[DFT-r2SCAN] Cu₂Au₅In (P4/mmm): modulus of rigidity (G) = 15 GPa, E = 44 GPa